Calculated properties

| compound | space group | theory | bulk modulus K [GPa] |
|---|---|---|---|
| Fe₄Pt₃Ga | I4/mmm | DFT (r2SCAN) | 202 |